Calculated properties

r²SCAN on r²SCAN+rVV10 geometries run on HfO2(-111) (monoclinic, hydroxylated, 2.3 terminal OH nm⁻² + 2.3 bridging OH nm⁻²), Sn atom (in C6H18N3Sn; bonded to 3 N, and to 2 O of the surface) of the adsorbed product of the step O-H* + Sn(NMe2)4 → O-Sn(NMe2)3* + HNMe2, coverage 0.76 per nm² (remark: the product may have lower forms) finished: ground-state Bader charge of Sn = 2.20 e, q_Bader(Sn) with the core hole (hole charge included) = 2.42 e, adsorbate Bader electron gain in the core-hole state (overstates charge transfer) = 0.30